DFT results

Calculations on a B_C center in natrite (sodium carbonate) (12.5% B) with r2SCAN meta-GGA yield a net spin moment of the cell of 1 μB and a largest spin moment on one atom of 0.245 μB.
With GGA-PBE, we obtain for Pb2SSe [R-3m] a lattice constant a of 4.322 Å and a lattice constant c of 21.17 Å.
With r2SCAN meta-GGA, we obtain for Na2LiRh3O6 [C2/m] a lattice constant a of 5.364 Å, a lattice constant b of 9.284 Å and a lattice constant c of 5.301 Å.
With DFT-LDA, we obtain for the orthorhombic ordered K0.6Na0.4Cl (0 1 0) surface [Immm, No. 71] (12.1 Å film) an electron affinity of 1.74 eV.